| Formula | Symmetry | Method | Result |
|---|---|---|---|
| Au2CaGeSe2S2 | C2 | r²SCAN+rVV10 | calculated E_g 1.23 eV |
| BaLiBO3 | P21/c | r2SCAN meta-GGA | elastic tensor component C44 37.6 GPa; elastic tensor component C55 36.4 GPa; elastic tensor component C66 40.1 GPa; elastic tensor component C15 5.0 GPa; elastic tensor component C25 3.8 GPa; elastic tensor component C35 31.4 GPa |
| Nb-Rh-Zn compound Nb2Rh3Zn | P4/mmm | r2SCAN meta-GGA | mean Bader effective charge Q_B of Nb 1.13 e; mean Bader effective charge Q_B of Rh -0.88 e; mean Bader effective charge Q_B of Zn 0.39 e |
| La8Si3Te4S | R-3m | r²SCAN+rVV10 | CIELAB lightness 62; a* coordinate in CIELAB color space 0.00; yellowness (b*) -3; C* (CIELAB color) 3 |
| gallium germanide (Ga3Ge) | I4/mmm | r2SCAN meta-GGA | principal EFG component V_zz at the Ge site 6.83 ×10²¹ V/m²; asymmetry parameter η of the Ge EFG tensor 0.00; magnitude of the Ge quadrupole coupling constant 32.4 MHz; maximum germanium nuclear quadrupole resonance (NQR) frequency 5.40 MHz |
| Bi2CdPtO6 | R3 | r2SCAN meta-GGA | energy offset between the first and second valence bands 0.45 eV |
| yttrium gold oxide (Y2AuO2) | I4/mmm | r2SCAN meta-GGA | real permittivity ε′ at 633 nm 0.79; imaginary permittivity ε″ at 633 nm 1.4 |
| copper zinc titanium sulfide (Cu2ZnTiS4) | I-42m | r2SCAN meta-GGA | electron density-of-states effective mass 1.3 m_e; effective density of states in the conduction band at 300 K 3.9e+19 cm^-3; energy separation to the next conduction band 0.61 eV; hole mass 2.4 m_e; m_dh* 5.3 m_e; hole effective density of states (Nv) at 300 K 3.1e+20 cm^-3 |
| iron iridium silicide (Fe2IrSi) | P4mm | r2SCAN meta-GGA | unscreened plasma energy of the conduction electrons 4.43 eV; smallest principal Drude plasma energy ħω_p 3.62 eV; lowest plasmon excitation energy 22.46 eV; negative of the ratio of the real to the imaginary part of the permittivity at 633 nm 0.14; α_s (opaque sample) 43 %; T_lum (film thickness 10 nm) 22 % |
| V-Cr-Ga compound VCrGa | P3m1 | r2SCAN meta-GGA | net spin moment 0.00 μB per atom |
| V-Cr-Ru compound V3Cr2Ru | P4/mmm | r2SCAN meta-GGA | shear modulus 95.7 GPa; elastic modulus 242 GPa; Poisson coefficient 0.27; mass density 7.71 g/cm^3; bulk modulus (K) 172 GPa; universal anisotropy index A^U 0.55 |
| FeLiSiO4 | Pc | r²SCAN+U | principal EFG component V_zz at the Si site -0.97 ×10²¹ V/m²; asymmetry parameter η of the Si EFG tensor 0.85 |
| Cs2NaGdBr6 | Fm-3m | r²SCAN+rVV10 | net spin moment 0.70 μB per atom |
| Cs2Mn(SO4)F3 | P21/c | r²SCAN+U | energy above the convex hull 0.0 meV/atom; mass density 3.94 g/cm^3 |
| iron rhodium zinc boride (Fe2Rh5ZnB2) | P4/mbm | r2SCAN meta-GGA | product of resistivity and electron mean free path along the least favourable axis 36.5 ×10⁻¹⁶ Ω m²; current spin polarization 30 % |
| lanthanum bismuth oxide (La10Bi8O27) | P1 | r²SCAN shifted to the HSE06 gap | static index of refraction (electronic only) 2.12; electronic contribution to the dielectric constant 4.49; n(589 nm) 2.20; long-wavelength refractive-index anisotropy 0.055; birefringence at 589 nm 0.071; direct optical absorption onset E_onset at 1 μm⁻¹ 3.26 eV |
| Ni-Zn-Ga compound Ni3ZnGa3 | R-3m | r2SCAN meta-GGA | ε_2 at 3 eV excluding the intraband (Drude) term 7.2; ε_2 at 5 eV excluding the intraband (Drude) term 10 |
| Mo6LaSe4S4 | P1 | r2SCAN meta-GGA | shortest Mo–S bond length 2.40 Å; shortest Mo–Se bond length 2.56 Å; shortest La–S bond length 2.83 Å |
| Y-Mg-In compound Y2MgIn | P4/mmm | r2SCAN meta-GGA | mean Bader effective charge Q_B of Y 1.24 e; mean Bader effective charge Q_B of Mg -0.32 e; mean Bader effective charge Q_B of In -2.16 e |
| ruthenium aluminum silicide (Ru5AlSi4) | P4/mmm | r2SCAN meta-GGA | abs. cross section per particle volume (small sphere in water, 400–700 nm) 11 μm²/μm³; abs. cross section per particle volume (small sphere in water, 700–1350 nm) 12 μm²/μm³ |
| U2(C2O4)F6·2H2O | C2/c | r²SCAN+U | shortest H–O bond length 0.98 Å; shortest C–O bond length 1.24 Å; shortest H–F bond length 1.72 Å; shortest U–F bond length 2.27 Å |
| C10H18N2O8Zn | P21/c | r²SCAN+rVV10 | nitrogen 2p occupation number per atom 2.9; VBM-referenced center of mass of the occupied N 2p partial DOS -5.16 eV; hydrogen 1s occupation number per atom 0.6; VBM-referenced center of mass of the occupied H 1s partial DOS -6.29 eV; zinc 3d occupation number per atom 10; VBM-referenced center of mass of the occupied Zn 3d partial DOS -4.69 eV |
| HgRb2Br3Cl | Immm | r²SCAN+rVV10 | electron density-of-states effective mass 0.54 m_e; effective density of states in the conduction band at 300 K 1e+19 cm^-3; energy separation to the next conduction band 3.14 eV; hole mass 0.58 m_e; m_dh* 1.6 m_e; hole effective density of states (Nv) at 300 K 4.9e+19 cm^-3 |
| Na2MgP2O7 | R32 | r2SCAN meta-GGA | electron effective mass 0.58 m_e |
| C6H18Cl2N6Pt | P21/c | r²SCAN+SOC | valence-band spin splitting 0.00 meV; valence-band spin-splitting constant 0.00 eV Å; spin-orbit-induced spin splitting in the conduction band 0.00 meV; conduction-band spin-splitting coefficient α 0.00 eV Å |
| scandium palladium aluminum silicide (Sc3PdAl3Si2) | P-62m | r2SCAN meta-GGA | elastic tensor component C11 199 GPa; elastic tensor component C12 67.4 GPa; elastic tensor component C13 73.5 GPa; elastic tensor component C33 205 GPa; elastic tensor component C44 100 GPa |
| Na-La-Ce-Sn compound Na2LaCeSn2 | P-6m2 | r2SCAN meta-GGA | formation enthalpy -0.61 eV per atom |
| C14H12ClNO2 | P-1 | r²SCAN+rVV10 shifted to the HSE06 gap | static index of refraction (electronic only) 1.84; electronic contribution to the dielectric constant 3.40; n(589 nm) 1.91; long-wavelength refractive-index anisotropy 0.487; birefringence at 589 nm 0.578; Abbe value 16 |
| nickel palladium telluride (Ni2PdTe2) | C2/c | HSE06 hybrid DFT | calculated E_g 0.00 eV |
| magnesium chromium titanium sulfide (Mg2CrTi3S8) | R-3m | r2SCAN meta-GGA | shortest Mg–S bond length 2.42 Å; shortest Cr–S bond length 2.46 Å; shortest Ti–S bond length 2.49 Å |
| C7H6FNO | P21/c | r²SCAN+rVV10 | formation enthalpy -0.33 eV per atom |
| N2TeSe2 | C2/m | r²SCAN+rVV10 | energy above the convex hull 33 meV/atom; atomisation energy per atom 3.49 eV per atom; mass density 4.03 g/cm^3; E_form (SOC) 0.013 eV per atom |